DFT results

Task: estimate the r2SCAN+rVV10 result for the polar Pca2₁ phase of HfO2 with 6.25 cat.% Er and compensating vacancies on 1.56% of O sites ((111) film, 0% biaxial strain, one Hf30Er2O63 SQS).
Answer: effective coordination number of Er 6.4, mean bond length of Er 2.245 Å, effective coordination number of Hf 6.7, mean bond length of Hf 2.129 Å, effective coordination number of O 3.4 and mean bond length of O 2.133 Å